Calculated properties

With DFT-PBEsol, we obtain for randomly placed Rh atoms on Mo sites in Mo (Im-3m) (3.0 per 100 lattice sites) a shortest Rh–Rh distance of 2.86 Å, a smallest separation between any rhodium atom and its nearest molybdenum neighbour of 2.64 Å and a shortest Mo–Mo distance of 2.61 Å.